First-principles data

AM05 gives hexagonal SnAg3 (P6_3/mmc) a N(E) within ~0.2 eV of EF of 0.273 states/eV per atom. DFT (r2SCAN) gives cubic RhZnTe (F-43m) (remark: doubtful: the k-mesh, or the interpolation on it, may be too coarse) a N(E) within ~0.2 eV of EF of 0.452 states/eV per atom. DFT (r2SCAN) gives HfZr4N5 (I4/mmm) (+0.75% biaxial strain in the (110) plane) a N(E) within ~0.2 eV of EF of 0.321 states/eV per atom, an energy relative to the unstrained structure of 2.428 meV/atom and an average in-plane stress (σxx + σyy)/2 (tensile > 0) of 4.541 GPa. hybrid DFT (HSE06) gives rhombohedral Mo3NbSc2 (R-3m) a N(E) within ~0.2 eV of EF of 1.091 states/eV per atom, a shear modulus (VRH average) of 40.30 GPa, a VRH Young's modulus of 111.5 GPa, an elastic constant C11 of 224.2 GPa, an elastic constant C12 of 140.3 GPa and an elastic constant C13 of 118.1 GPa. DFT-PBEsol gives tetragonal NiCuO2 (I4_122) ((100) plane strained biaxially by +3%, remaining dimensions unchanged) a N(E) within ~0.2 eV of EF of 0.719 states/eV per atom, an energy relative to the unstrained structure of 24.65 meV/atom and an average in-plane stress (σxx + σyy)/2 (tensile > 0) of 12.11 GPa. DFT (r2SCAN) gives tetragonal BiAg2LiSe4 (I-4) a N(E) within ~0.2 eV of EF of 0.231 states/eV per atom. WC predicts that tetragonal Hf2Ge (I4/mcm) (-1.6% (110) biaxial strain) has a N(E) within ~0.2 eV of EF of 0.413 states/eV per atom. DFT-PBEsol predicts that Mn3CdO4 (Pmmm) (remark: not the ground state) has a N(E) within ~0.2 eV of EF of 0.269 states/eV per atom, an electron spin polarization in an energy window around EF of 39.88 % and a largest atomic spin magnetic moment of 4.426 μ_B. MVS gives tetragonal Sc4PTe4 (I4/m) a N(E) within ~0.2 eV of EF of 0.454 states/eV per atom. DFT-PBEsol predicts that rhombohedral PdB2SiO6 (R-3) has a N(E) within ~0.2 eV of EF of 0.969 states/eV per atom. hybrid DFT (HSE06) predicts that tetragonal Pd3CuSr2P4 (P-4m2) (constrained to the Sr2CuNi3P4 lattice) has a N(E) within ~0.2 eV of EF of 0.259 states/eV per atom. MGGAC gives monoclinic AuPTe (Cm) (+2.4% uniaxial deformation along [010], cell otherwise fixed) a N(E) within ~0.2 eV of EF of 0.242 states/eV per atom. WC predicts that monoclinic Ni5AgCo2 (P2) ((001) plane strained biaxially by +1.5%, remaining dimensions unchanged) has a N(E) within ~0.2 eV of EF of 1.298 states/eV per atom, an electron spin polarization in an energy window around EF of -74.25 % and a largest atomic spin magnetic moment of 1.796 μ_B. DFT-PBEsol predicts that rhombohedral Hf4N3 (R-3m) has a N(E) within ~0.2 eV of EF of 0.414 states/eV per atom. DFT (r2SCAN) predicts that orthorhombic CuAgPtCo (Pmm2) has a N(E) within ~0.2 eV of EF of 0.539 states/eV per atom, a mean Fermi speed of 4.876 10⁵ m/s, an electron spin polarization in an energy window around EF of -43.70 %, a shear modulus (VRH average) of 46.39 GPa, a VRH Young's modulus of 127.4 GPa and a largest atomic spin magnetic moment of 2.188 μ_B. DFT-PBEsol gives cubic SnCo4U (F-43m) (+1% [111] uniaxial strain) a N(E) within ~0.2 eV of EF of 1.256 states/eV per atom, an energy relative to the unstrained structure of 0.840 meV/atom and a σ (uniaxial, tension positive) of 1.983 GPa.